Lu2NiSn6 (Cmmm), no spin / DFT (r2SCAN) / density: 8.86 g/cm³ / cohesive energy: 4.05 eV/atom / states at Fermi level: 0.313 per eV per atom